CaZnGeH (P4/nmm); HSE06 (remark: doubtful: it includes the strain energy of another functional's geometry); E_form -0.38 eV per atom